Computed values

compound; space group; case; functional; remark; γ_surf [J m⁻²]
LaYAgCu(110) surface; F-43m; 10.2 Å thin film; MS-PBEl; doubtful: it includes the strain energy of another functional's geometry; 0.9
K2MoO2S2(001) surface; C2/c; 12.3 Å thin film; r²SCAN; -; 0.2
Sc3CoIn(10-10) surface; P6_3/mmc; 5.9 Å thin film; GGA-PBEsol; -; 1.1
PdNi4Cu4; I4/mmm; (100) surface, 7.6 Å film; r²SCAN; -; 1.9
Sc5Rh6Ga(001) surface; Immm; 6.7 Å thin film; HSE; doubtful: it includes the strain energy of another functional's geometry; 1.9
Pt5Cu(110) surface; C2/m; 8.0 Å thin film; r²SCAN; -; 2.0
Pd5Cu4; I4/mmm; (110) surface, 5.7 Å film; MEAM (force field); -; 1.6
IrCo2(001) surface; C2/m; 5.8 Å thin film; PBEsol+SOC; -; 2.7
Pd2Au2Ag3(110) surface; C2/m; 11.0 Å thin film; GGA-PBEsol; -; 1.6
TiZnGa(11-20) surface; P-6m2; 8.4 Å thin film; rev-vdW-DF2; doubtful: it includes the strain energy of another functional's geometry; 1.5
Mg2PdAl(0001) surface; P6_3/mmc; 12.9 Å thin film; r²SCAN; -; 0.8
CoAuIn(11-20) surface; P3m1; 4.4 Å thin film; r²SCAN; doubtful: it includes the strain energy of another functional's geometry; 0.6